At the LAK on r2SCAN geometries level, an O atom (bonded to 1 In and 2 Ga at 1.84 to 2.33 Å) in a-InGaO (In:Ga = 1:5) (defect-free, quenched sample 3) (remark: such values missed their lab check; a learned potential made the glass) shows a C_Q (e²qQ/h) of ¹⁷O of 5.19 MHz.
At the HSE06 on r2SCAN geometries level, an O atom (bonded to 1 In and 3 Zn; 2.78 Å from the defect) at an O vacancy holding one H (charge -1; as H on metal; the missing O was bonded to 1 In and 3 Zn; nearest metals Zn at 1.5 Å, Zn at 1.9 Å, In at 2.2 Å, Zn at 2.7 Å and Zn at 2.9 Å) in amorphous In-Zn oxide (In:Zn = 1:3) (remark: such values missed their lab check; a learned potential made the glass; it may ionize in a larger cell; metals trap two of the electrons, and in HSE06 such forms are almost never as stable as charge +1) shows a C_Q (e²qQ/h) of ¹⁷O of -2.48 MHz.
At the LAK on r2SCAN geometries level, an O atom (bonded to 3 In and 1 Ga; 3.70 Å from the defect) at interstitial H (charge +1; as a hydroxyl; nearest metals In at 2.4 Å, In at 2.6 Å, In at 2.7 Å, Ga at 2.8 Å and Ga at 2.8 Å) in amorphous oxide with a metal composition of In:Ga:Zn = 4:1:1 (remark: such values missed their lab check; a learned potential made the glass; includes a lasting rearrangement of the glass) shows a C_Q (e²qQ/h) of ¹⁷O of 2.75 MHz.
At the LAK on r2SCAN geometries level, an O atom (bonded to 3 In at 2.05 to 2.16 Å) in amorphous oxide with a metal composition of In:Ga:Zn = 2:3:1 (defect-free, quenched sample 5) (remark: such values missed their lab check; a learned potential made the glass) shows a C_Q (e²qQ/h) of ¹⁷O of 3.79 MHz.
At the r2SCAN meta-GGA level, an O atom (bonded to 2 In, 1 Ga and 1 Zn; 2.83 Å from the defect) at interstitial H (charge +1; as a hydroxyl; nearest metals Zn at 2.5 Å, Ga at 2.6 Å, In at 2.6 Å, Ga at 2.8 Å and Ga at 2.8 Å) in amorphous In-Ga-Zn oxide (In:Ga:Zn = 1:4:1) (remark: such values missed their lab check; a learned potential made the glass; includes a lasting rearrangement of the glass) shows a C_Q (e²qQ/h) of ¹⁷O of -3.10 MHz and an EFG asymmetry parameter η of 0.84.
According to r2SCAN meta-GGA, an O atom (bonded to 3 In; to 4 In without the defect; 3.14 Å from the defect) at an O vacancy holding two H (charge 0; as two H on metals; the missing O was bonded to 3 In; nearest metals In at 2.2 Å, In at 2.3 Å, In at 2.4 Å, In at 3.2 Å and In at 3.2 Å) in amorphous In2O3 (remark: such values missed their lab check; a learned potential made the glass) has a C_Q (e²qQ/h) of ¹⁷O of 3.14 MHz and an EFG asymmetry parameter η of 0.54.
According to HSE06 on r2SCAN geometries, an O atom (bonded to 3 In; 1.80 Å from the defect) at an O vacancy holding two H (charge +2; as one H on metal and a hydroxyl; the missing O was bonded to 2 In and 2 Ga; nearest metals Ga at 1.9 Å, In at 2.2 Å, In at 2.3 Å, Ga at 3.3 Å and Ga at 3.5 Å) in amorphous In-Ga oxide (In:Ga = 2:1) (remark: such values missed their lab check; a learned potential made the glass) has a C_Q (e²qQ/h) of ¹⁷O of 4.44 MHz.
At the r2SCAN meta-GGA level, an O atom (bonded to 4 In; 3.19 Å from the defect) at an O vacancy with one H 3.1 Å away (charge -1; as H on metal; the missing O was bonded to 3 In; the metals nearest to the vacant site are In at 1.5 Å, In at 2.1 Å, In at 2.4 Å, Zn at 2.4 Å and In at 3.6 Å) in a-InZnO (In:Zn = 2:1) (remark: such values missed their lab check; a learned potential made the glass; it may ionize in a larger cell; metals trap two of the electrons, and in HSE06 such forms are almost never as stable as charge +1; includes a lasting rearrangement of the glass) shows a C_Q (e²qQ/h) of ¹⁷O of -1.70 MHz and an EFG asymmetry parameter η of 0.55.
According to LAK on r2SCAN geometries, an O atom (bonded to 2 Ga and 2 Zn at 1.88 to 2.32 Å) in a-GaZnO (Ga:Zn = 1:1) (defect-free, quenched sample 5) (remark: such values missed their lab check; a learned potential made the glass; the sign means little, as η is near 1) has a C_Q (e²qQ/h) of ¹⁷O of 2.54 MHz.
According to HSE06 on r2SCAN geometries, an O atom (bonded to 1 In and 2 Zn; 2.92 Å from the defect) at an O vacancy holding one H (charge -1; as H on metal; the missing O was bonded to 1 In, 1 Ga and 2 Zn; nearest metals Ga at 1.8 Å, Zn at 1.8 Å, In at 2.4 Å, Zn at 2.4 Å and Ga at 2.6 Å) in amorphous oxide with a metal composition of In:Ga:Zn = 3:2:1 (remark: such values missed their lab check; a learned potential made the glass; it may ionize in a larger cell; metals trap two of the electrons, and in HSE06 such forms are almost never as stable as charge +1) has a C_Q (e²qQ/h) of ¹⁷O of 5.73 MHz.
At the HSE06 on r2SCAN geometries level, an O atom (bonded to 1 In and 3 Zn; 3.63 Å from the defect) at interstitial H (charge -1; as a hydroxyl; nearest metals Ga at 2.4 Å, Ga at 2.4 Å, In at 3.0 Å, In at 3.0 Å and Zn at 3.3 Å) in amorphous oxide with a metal composition of In:Ga:Zn = 3:1:1 (remark: such values missed their lab check; a learned potential made the glass; metals trap two of the electrons, and in HSE06 such forms are almost never as stable as charge +1; includes a lasting rearrangement of the glass) shows a C_Q (e²qQ/h) of ¹⁷O of -1.60 MHz.
According to HSE06 on r2SCAN geometries, an O atom (bonded to 1 In and 2 Ga; 3.04 Å from the defect) at an O vacancy with one H 2.7 Å away (charge -1; as H on metal; the missing O was bonded to 1 Ga and 2 Zn; the metals nearest to the vacant site are Ga at 1.4 Å, Zn at 1.8 Å, Ga at 2.9 Å, Zn at 3.4 Å and Ga at 3.7 Å) in reduced-density amorphous InGaZnO₄ (ρ = 5.53 g cm⁻³) (remark: such values missed their lab check; a learned potential made the glass; metals trap two of the electrons, and in HSE06 such forms are almost never as stable as charge +1) has a C_Q (e²qQ/h) of ¹⁷O of 5.18 MHz.